the lanthanum iridium carbide LaIrC2 (P4_1, tetragonal) was studied in r²SCAN, where its net magnetic moment μ equals 0.0 μ_B/atom.

KZr6C4Te4 (P2/m) was studied in r²SCAN+rVV10, where its net magnetic moment μ equals 0.0 μ_B/atom.